* film of Pnma SrHfO3(010) on I-42d MgGeP2(001): r2SCAN+rVV10 interface separation energy 1.28 J/m², shortest interatomic distance across the interface 1.99 Å, interface dipole potential -1.29 eV
* film of Pnma ThSe2(001) on F-43m GaAs(111)A, coincidence cell 2: r2SCAN+rVV10 interface separation energy 0.703 J/m², shortest interatomic distance across the interface 2.48 Å, interface dipole potential 0.191 eV